Computed values

According to HSE06, the Si(C)–Ti(Si) pair in 4H-SiC (4H polytype, charge +3, spin 1/2, on the quasi-cubic site of C and the quasi-cubic site of Si, about Cs symmetry, nucleus: C with 4 Si at 1.88 to 1.91 Å, 3.21 Å from the atom with the most spin, mean of 2 alike) (remark: the ground state is unsure) has an A_iso(¹³C) of 33.5 MHz, a dipolar ¹³C hyperfine coupling constant T (A∥ = a_iso + 2T) of 5.38 MHz, a site spin magnetisation (Voronoi-cell integration) of 0.055 electrons, a Ns↑ − Ns↓ in the atom's PAW sphere of 0.005 electrons and a l = 1 component of the spin population in the atom's PAW sphere of 0.028 electrons.